* Sn3WTe2S2Se4 (Pm), on the lattice of Mo3WTe2S2Se4: rev-vdW-DF2 theoretical band gap 0.00 eV
* ordered Ta$_{0.5}$Nb$_{0.5}$W (Fm$\bar{3}$m): PET-MAD-S 1.6 (machine-learned potential) formation energy -0.05 eV per atom
* LaPtIn$_{4}$Ga$_{2}$ (P4/mmm), (001) biaxial strain, ε = +3%: DFT (PBEsol) density of states within about 0.2 eV of the Fermi level 0.351 states/eV per atom, energy relative to the unstrained cell 12.79 meV/atom, mean in-plane stress, positive in tension 2.910 GPa
* Mg2PbZnS4 (P3m1): DFT (PBEsol) (remark: without LO-TO splitting) highest zone-center phonon 362 cm⁻¹
* Mg2CdZnTe4 (Cm), -0.5% uniaxial strain along [001]: GW (G₀W₀@PBEsol) theoretical band gap 2.31 eV
* HSbTe$_{2}$ (C2/m): SCAN+rVV10 theoretical smallest direct gap 0.548 eV
* ordered GeSb$_{2}$Se$_{0.5}$Te$_{3.5}$ (Pm): r²SCAN+rVV10 shortest distance from Ge to its first shell of neighbours 2.810 Å, longest distance from Ge to its first shell of neighbours 2.815 Å
* Pb$_{2}$NbO$_{4}$ (I4/mmm): WC density of states within about 0.2 eV of the Fermi level 0.381 states/eV per atom